With r2SCAN+U, we obtain for magnesium cobalt platinum oxide (Mg4Co2PtO8) (space group I4/mmm) a density of 5.84 g/cm³.